First-principles data

With r2SCANh, we obtain for CaGeN2 (I-42d, #122) a ΔHf of -0.80 eV atom⁻¹.
With r2SCAN, we obtain for Nb4CoPt3 (Pmm2, #25) a ΔHf of -0.50 eV atom⁻¹.
Calculations on ThMoSi2 (Pnma, #62) with r2SCAN yield a ΔHf of -0.60 eV atom⁻¹.
With r2SCAN, we obtain for AuBe5-type HfNi5 a ΔHf of -0.32 eV atom⁻¹.
Calculations on LaMg3(CN2)2F5 (Cm) with HSE06 yield a ΔHf of -2.11 eV atom⁻¹.
With r2SCAN, we obtain for spinel CdCr2Se4 (Fd-3m) a ΔHf of -0.84 eV atom⁻¹.
Calculations on Sr2Ca2Sb2O (I4/mmm, #139) with r2SCAN yield a ΔHf of -1.90 eV atom⁻¹.
With r2SCAN+rVV10, we obtain for Pb4SnTe5 (R-3m, #166) a ΔHf of -0.45 eV atom⁻¹.